Simulation summary

Task: estimate the optB88-vdW//rev-vdW-DF2 result for H2O adsorbed on Mo(110) precovered with 2.3 (Cp) per nm² (1.75 nm² cell) (remark: the same calculation in rev-vdW-DF2 missed its lab check on clean surfaces; the clean surface's cell may differ in width).
Answer: adsorption energy difference from the bare surface (positive if weaker) 0.06 eV

Task: estimate the optB88-vdW//rev-vdW-DF2 result for SiH3SiH2 adsorbed on O-precovered Ru(0001) with 11.8 O atoms per nm² (surface cell area 1.02 nm²) (remark: the same calculation in rev-vdW-DF2 missed its lab check on clean surfaces; an adsorbate has partly split; an adsorbed state may be short-lived).
Answer: adsorption energy difference from the bare surface (positive if weaker) 3.27 eV

Q: What does optB88-vdW//rev-vdW-DF2 give for CO2(ads) on Si-terminated t-MoSi2(112) (O precoverage = 12.1 nm⁻²) (surface cell area 1.24 nm²) (remark: the same calculation in rev-vdW-DF2 missed its lab check on clean surfaces; the surface itself rearranges; the layer has a lower arrangement that the search missed; may include a further rebuilding of the surface; it binds differently on the clean surface)?
A: The adsorption energy difference from the bare surface (positive if weaker) is 0.44 eV.

Task: estimate the rev-vdW-DF2 result for Rh(C2H4)2Cp adsorbed on Rh(111) precovered with 10.2 O per nm² (surface cell area 1.57 nm²) (remark: this method missed its lab check on clean surfaces; it binds differently on the clean surface).
Answer: adsorption energy difference from the bare surface (positive if weaker) 0.25 eV

Q: What does r2SCAN+rVV10//rev-vdW-DF2 give for Al(C2H5)3 adsorbed on the Al-terminated (001) face of θ-CuAl2 after preadsorption of 6.2 C2H5 species per nm² (surface cell area 1.46 nm²) (remark: the same calculation in rev-vdW-DF2 missed its lab check on clean surfaces; the surface itself rearranges; it binds differently on the clean surface)?
A: The adsorption energy difference from the bare surface (positive if weaker) is 0.69 eV.

Q: What does optB88-vdW//rev-vdW-DF2 give for PF3 on Ir(111) with 5.6 preadsorbed CO per nm² (surface cell area 1.61 nm²) (remark: the same calculation in rev-vdW-DF2 missed its lab check on clean surfaces; the clean surface's cell may differ in width)?
A: The adsorption energy difference from the bare surface (positive if weaker) is 0.08 eV.

Task: estimate the r2SCAN+rVV10//rev-vdW-DF2 result for AlH(CH3)2 adsorbed on the mixed aluminum/nickel-terminated (110) face of NiAl already covered with 8.5 CO species per square nanometer (surface cell area 0.94 nm²) (remark: the same calculation in rev-vdW-DF2 missed its lab check on clean surfaces; it binds differently on the clean surface).
Answer: adsorption energy difference from the bare surface (positive if weaker) 1.07 eV